- triclinic C14H24Ag2F4O4S4 (P-1), electrons in the conduction band: r2SCAN + SOC (remark: The electrons are so heavy that they may hop rather than move in bands, which the calculation assumes) Seebeck coefficient at 900 K (doping 1e+18 per cm³) -726 μV/K, Seebeck coefficient at 900 K (doping 1e+19 per cm³) -527 μV/K, Seebeck coefficient at 900 K (doping 1e+20 per cm³) -327 μV/K, Seebeck coefficient at 900 K (doping 1e+21 per cm³) -116 μV/K
- orthorhombic LiH2AsO4 (Pna2_1), valence-band holes: r2SCAN + SOC (remark: The holes are so heavy that they may hop rather than move in bands, which the calculation assumes) Seebeck coefficient at 900 K (doping 1e+18 per cm³) 892 μV/K, Seebeck coefficient at 900 K (doping 1e+19 per cm³) 694 μV/K, Seebeck coefficient at 900 K (doping 1e+20 per cm³) 495 μV/K, Seebeck coefficient at 900 K (doping 1e+21 per cm³) 296 μV/K